Calculated properties

BN, recoil event initiated on the nitrogen sublattice, hexagonal BN structure, atom with 3 B neighbours, 192 atoms at 0 K, lattice from r2SCAN+rVV10, recoil direction [0.16 -1 0.84 0.47] (60° from a bond), passing 1.0 Å from the N atom 4.2 Å along the path, one run with a 24.8 eV recoil / RPBE on r2SCAN geometries (remark: not checked against measurements) / stored energy of the relaxed damage: 10.24 eV